{"formula": "TlAgS", "sg": "Pnma", "xc": "DFT (r2SCAN)", "rms vibrational amplitude of thallium along a single axis at T = 298 K [Å]": 0.176, "rms vibrational amplitude of silver along a single axis at T = 298 K [Å]": 0.181, "rms vibrational amplitude of sulfur along a single axis at T = 298 K [Å]": 0.161}
{"formula": "K2SiP2", "sg": "Ibam", "xc": "r²SCAN+rVV10", "rms vibrational amplitude of potassium along a single axis at T = 298 K [Å]": 0.148, "rms vibrational amplitude of silicon along a single axis at T = 298 K [Å]": 0.103, "rms vibrational amplitude of phosphorus along a single axis at T = 298 K [Å]": 0.120}
{"formula": "CaNi2Fe(PO4)3", "sg": "Imma", "xc": "r²SCAN+U", "rms vibrational amplitude of calcium along a single axis at T = 298 K [Å]": 0.110, "rms vibrational amplitude of nickel along a single axis at T = 298 K [Å]": 0.069, "rms vibrational amplitude of iron along a single axis at T = 298 K [Å]": 0.065, "rms vibrational amplitude of phosphorus along a single axis at T = 298 K [Å]": 0.063, "rms vibrational amplitude of oxygen along a single axis at T = 298 K [Å]": 0.082}
{"formula": "CrMnAs", "sg": "P4/nmm", "xc": "DFT (r2SCAN)", "rms vibrational amplitude of chromium along a single axis at T = 298 K [Å]": 0.090, "rms vibrational amplitude of manganese along a single axis at T = 298 K [Å]": 0.104, "rms vibrational amplitude of arsenic along a single axis at T = 298 K [Å]": 0.086}
{"formula": "K3Eu(PO4)2", "sg": "P21/m", "xc": "DFT (r2SCAN)", "rms vibrational amplitude of potassium along a single axis at T = 298 K [Å]": 0.117, "rms vibrational amplitude of europium along a single axis at T = 298 K [Å]": 0.081, "rms vibrational amplitude of phosphorus along a single axis at T = 298 K [Å]": 0.079, "rms vibrational amplitude of oxygen along a single axis at T = 298 K [Å]": 0.114}
{"formula": "Cr2VO5", "sg": "I41/amd", "xc": "r²SCAN+U", "rms vibrational amplitude of chromium along a single axis at T = 298 K [Å]": 0.062, "rms vibrational amplitude of vanadium along a single axis at T = 298 K [Å]": 0.058, "rms vibrational amplitude of oxygen along a single axis at T = 298 K [Å]": 0.082}
{"formula": "Cu2Ga2SeS3", "sg": "C2", "xc": "DFT (r2SCAN)", "rms vibrational amplitude of copper along a single axis at T = 298 K [Å]": 0.119, "rms vibrational amplitude of gallium along a single axis at T = 298 K [Å]": 0.091, "rms vibrational amplitude of selenium along a single axis at T = 298 K [Å]": 0.089, "rms vibrational amplitude of sulfur along a single axis at T = 298 K [Å]": 0.089}
{"formula": "Sr3LaRhO6", "sg": "R-3c", "xc": "DFT (r2SCAN)", "rms vibrational amplitude of strontium along a single axis at T = 298 K [Å]": 0.079, "rms vibrational amplitude of lanthanum along a single axis at T = 298 K [Å]": 0.071, "rms vibrational amplitude of rhodium along a single axis at T = 298 K [Å]": 0.059, "rms vibrational amplitude of oxygen along a single axis at T = 298 K [Å]": 0.086}
{"formula": "Ca3(BO3)P", "sg": "P63/mmc", "xc": "DFT (r2SCAN)", "rms vibrational amplitude of calcium along a single axis at T = 298 K [Å]": 0.089, "rms vibrational amplitude of boron along a single axis at T = 298 K [Å]": 0.075, "rms vibrational amplitude of phosphorus along a single axis at T = 298 K [Å]": 0.095, "rms vibrational amplitude of oxygen along a single axis at T = 298 K [Å]": 0.092}
{"formula": "Ga8SbAs7", "sg": "F-43m", "xc": "DFT (r2SCAN)", "rms vibrational amplitude of gallium along a single axis at T = 298 K [Å]": 0.094, "rms vibrational amplitude of antimony along a single axis at T = 298 K [Å]": 0.088, "rms vibrational amplitude of arsenic along a single axis at T = 298 K [Å]": 0.086}
{"formula": "perovskite ZnGeO3", "sg": "Pnma", "xc": "DFT (r2SCAN)", "rms vibrational amplitude of zinc along a single axis at T = 298 K [Å]": 0.078, "rms vibrational amplitude of germanium along a single axis at T = 298 K [Å]": 0.053, "rms vibrational amplitude of oxygen along a single axis at T = 298 K [Å]": 0.072}
{"formula": "LiBiF4", "sg": "I41/a", "xc": "DFT (r2SCAN)", "rms vibrational amplitude of lithium along a single axis at T = 298 K [Å]": 0.123, "rms vibrational amplitude of bismuth along a single axis at T = 298 K [Å]": 0.095, "rms vibrational amplitude of fluorine along a single axis at T = 298 K [Å]": 0.129}
{"formula": "Sr2CeIrO6", "sg": "P21/c", "xc": "DFT (r2SCAN)", "rms vibrational amplitude of strontium along a single axis at T = 298 K [Å]": 0.092, "rms vibrational amplitude of cerium along a single axis at T = 298 K [Å]": 0.063, "rms vibrational amplitude of iridium along a single axis at T = 298 K [Å]": 0.055, "rms vibrational amplitude of oxygen along a single axis at T = 298 K [Å]": 0.093}
{"formula": "AgCr2Te4", "sg": "Fd-3m", "xc": "r²SCAN+rVV10", "rms vibrational amplitude of silver along a single axis at T = 298 K [Å]": 0.121, "rms vibrational amplitude of chromium along a single axis at T = 298 K [Å]": 0.105, "rms vibrational amplitude of tellurium along a single axis at T = 298 K [Å]": 0.106}
{"formula": "Na8TiAs4", "sg": "Fd-3m", "xc": "DFT (r2SCAN)", "rms vibrational amplitude of sodium along a single axis at T = 298 K [Å]": 0.152, "rms vibrational amplitude of titanium along a single axis at T = 298 K [Å]": 0.095, "rms vibrational amplitude of arsenic along a single axis at T = 298 K [Å]": 0.110}
{"formula": "Pd7Se4", "sg": "P21212", "xc": "DFT (r2SCAN)", "rms vibrational amplitude of palladium along a single axis at T = 298 K [Å]": 0.096, "rms vibrational amplitude of selenium along a single axis at T = 298 K [Å]": 0.092}
{"formula": "CrGe", "sg": "P213", "xc": "DFT (r2SCAN)", "rms vibrational amplitude of chromium along a single axis at T = 298 K [Å]": 0.078, "rms vibrational amplitude of germanium along a single axis at T = 298 K [Å]": 0.083}
{"formula": "Mn3TiSe6", "sg": "R3", "xc": "DFT (r2SCAN)", "rms vibrational amplitude of manganese along a single axis at T = 298 K [Å]": 0.105, "rms vibrational amplitude of titanium along a single axis at T = 298 K [Å]": 0.116, "rms vibrational amplitude of selenium along a single axis at T = 298 K [Å]": 0.106}
{"formula": "Nb3Sb2Te5", "sg": "I-43m", "xc": "DFT (r2SCAN)", "rms vibrational amplitude of niobium along a single axis at T = 298 K [Å]": 0.058, "rms vibrational amplitude of antimony along a single axis at T = 298 K [Å]": 0.069, "rms vibrational amplitude of tellurium along a single axis at T = 298 K [Å]": 0.069}
{"formula": "Be3Mn4Ge3O12S", "sg": "P-43n", "xc": "r²SCAN+U", "rms vibrational amplitude of beryllium along a single axis at T = 298 K [Å]": 0.082, "rms vibrational amplitude of manganese along a single axis at T = 298 K [Å]": 0.088, "rms vibrational amplitude of germanium along a single axis at T = 298 K [Å]": 0.071, "rms vibrational amplitude of oxygen along a single axis at T = 298 K [Å]": 0.091, "rms vibrational amplitude of sulfur along a single axis at T = 298 K [Å]": 0.092}
{"formula": "VO2", "sg": "P-1", "xc": "r²SCAN+U", "rms vibrational amplitude of vanadium along a single axis at T = 298 K [Å]": 0.068, "rms vibrational amplitude of oxygen along a single axis at T = 298 K [Å]": 0.082}
{"formula": "Ca2Nb2O7", "sg": "P-1", "xc": "DFT (r2SCAN)", "rms vibrational amplitude of calcium along a single axis at T = 298 K [Å]": 0.092, "rms vibrational amplitude of niobium along a single axis at T = 298 K [Å]": 0.076, "rms vibrational amplitude of oxygen along a single axis at T = 298 K [Å]": 0.106}
{"formula": "BaCaCo2F8", "sg": "P-1", "xc": "r²SCAN+U", "rms vibrational amplitude of barium along a single axis at T = 298 K [Å]": 0.112, "rms vibrational amplitude of calcium along a single axis at T = 298 K [Å]": 0.095, "rms vibrational amplitude of cobalt along a single axis at T = 298 K [Å]": 0.101, "rms vibrational amplitude of fluorine along a single axis at T = 298 K [Å]": 0.126}
{"formula": "D019 WIr3", "sg": "P63/mmc", "xc": "DFT (r2SCAN)", "rms vibrational amplitude of tungsten along a single axis at T = 298 K [Å]": 0.045, "rms vibrational amplitude of iridium along a single axis at T = 298 K [Å]": 0.047}
{"formula": "Sr2BN2Br", "sg": "R-3m", "xc": "DFT (r2SCAN)", "rms vibrational amplitude of strontium along a single axis at T = 298 K [Å]": 0.107, "rms vibrational amplitude of boron along a single axis at T = 298 K [Å]": 0.103, "rms vibrational amplitude of nitrogen along a single axis at T = 298 K [Å]": 0.114, "rms vibrational amplitude of bromine along a single axis at T = 298 K [Å]": 0.123}
{"formula": "LaAu", "sg": "Cmcm", "xc": "DFT (r2SCAN)", "rms vibrational amplitude of lanthanum along a single axis at T = 298 K [Å]": 0.104, "rms vibrational amplitude of gold along a single axis at T = 298 K [Å]": 0.111}
{"formula": "cubic CsCdCl3", "sg": "Pm-3m", "xc": "r²SCAN+rVV10", "rms vibrational amplitude of cesium along a single axis at T = 298 K [Å]": 0.153, "rms vibrational amplitude of cadmium along a single axis at T = 298 K [Å]": 0.105, "rms vibrational amplitude of chlorine along a single axis at T = 298 K [Å]": 0.159}
{"formula": "LaCuIn", "sg": "P-62m", "xc": "DFT (r2SCAN)", "rms vibrational amplitude of lanthanum along a single axis at T = 298 K [Å]": 0.098, "rms vibrational amplitude of copper along a single axis at T = 298 K [Å]": 0.113, "rms vibrational amplitude of indium along a single axis at T = 298 K [Å]": 0.096}
{"formula": "Li4(OH)3Cl", "sg": "P21/m", "xc": "DFT (r2SCAN)", "rms vibrational amplitude of lithium along a single axis at T = 298 K [Å]": 0.142, "rms vibrational amplitude of oxygen along a single axis at T = 298 K [Å]": 0.131, "rms vibrational amplitude of hydrogen along a single axis at T = 298 K [Å]": 0.197, "rms vibrational amplitude of chlorine along a single axis at T = 298 K [Å]": 0.142}
{"formula": "scheelite-type GdVO4", "xc": "DFT (r2SCAN)", "rms vibrational amplitude of gadolinium along a single axis at T = 298 K [Å]": 0.067, "rms vibrational amplitude of vanadium along a single axis at T = 298 K [Å]": 0.064, "rms vibrational amplitude of oxygen along a single axis at T = 298 K [Å]": 0.085}
{"formula": "Ca2CuRuO6", "sg": "P21/c", "xc": "DFT (r2SCAN)", "rms vibrational amplitude of calcium along a single axis at T = 298 K [Å]": 0.081, "rms vibrational amplitude of copper along a single axis at T = 298 K [Å]": 0.063, "rms vibrational amplitude of ruthenium along a single axis at T = 298 K [Å]": 0.057, "rms vibrational amplitude of oxygen along a single axis at T = 298 K [Å]": 0.082}
{"formula": "YAg3P2S8", "sg": "C2/c", "xc": "DFT (r2SCAN)", "rms vibrational amplitude of silver along a single axis at T = 298 K [Å]": 0.160, "rms vibrational amplitude of yttrium along a single axis at T = 298 K [Å]": 0.114, "rms vibrational amplitude of phosphorus along a single axis at T = 298 K [Å]": 0.110, "rms vibrational amplitude of sulfur along a single axis at T = 298 K [Å]": 0.128}